Calculated properties

At the r²SCAN+U+rVV10 level, maricite-type VMnAgO4 shows a formation energy of -1.87 eV per atom.